Calculated properties

| formula | space group | case | method | result |
|---|---|---|---|---|
| Pd₁₂ScLa₃ | P4/mmm, tetragonal | - | DFT (r2SCAN) | density of states within about 0.4 eV of the Fermi level 0.347 states/eV per atom |
| (001)-oriented HgTlLiTe₂ surface | C2/m, monoclinic | 9.1 Å thick film | DFT (PBEsol) | calculated smallest direct gap 1.288 eV |
| Ga₃InAs₃Sb | Amm2, orthorhombic | neutral interstitial Cu atom, calculated in a cell of 32 atoms | hybrid DFT (HSE06) | calculated widest gap near the Fermi level 0.505 eV; calculated gap between filled and empty levels 0.000 eV |
| Zn₂Cd₄S₅Se | P3m1, trigonal | - | hybrid DFT (HSE06) | calculated widest gap near the Fermi level 1.682 eV; calculated gap between filled and empty levels 1.682 eV |